Simulation summary

YNbO4 (space group P2/c), (001) surface, 7.9 Å film by PW91 (remark: doubtful: it includes the strain energy of another functional's geometry) → surface energy γ 0.83 J m⁻²
TiMoS2Te2 (space group P3m1), In substituting for Ti, 1 in 4 by LDA → average DOS within approximately ±0.4 eV of the Fermi level 0.377 states/eV per atom